Calculations on PaSc2C2 (P-3m1) with DFT (r2SCAN) yield a volume of 18 Å³ per atom.
Calculations on orthorhombic CoNi3Si2 (Pmn2_1) (double counting: fixed, bands: r2scan, kelvin: 600) with r2SCAN+DMFT at 600 K with a fixed double counting, paramagnetic yield a paramagnet's gap by DMFT of 0.0 eV, a mass enhancement by DMFT of 1.29, an electronic heat capacity coefficient γ by DMFT, per formula unit of 6.3 mJ/(mol K²), a paramagnet's largest lasting local moment along one axis by DMFT of 0.11 μB and a largest instantaneous local moment along one axis by DMFT of 1.32 μB.